Calculated properties

HSE06+D3 predicts that a 2D slab of silicon monotelluride (space group Cmc21) (2 layers thick) has a theoretical smallest direct gap of 1.172 eV.

r2SCAN predicts that Ba4 O12 Ru1 Ta2 Zr1 (space group R-3m) has a mean electron effective mass of 0.95 electron masses.